r2SCAN+U shifted to the HSE06 gap run on Br2Cl6CrLi5 (space group Cmmm, orthorhombic) finished: a-axis refractive index at 589 nm = 1.82, refractive index for 589 nm light polarised parallel to the b-axis = 1.89, real part of the refractive index for E ∥ c at 589 nm = 1.83
r2SCAN run on GeO5RbSb (space group Pna21, orthorhombic) finished: computed lowest direct bandgap including spin-orbit interaction = 3.21 eV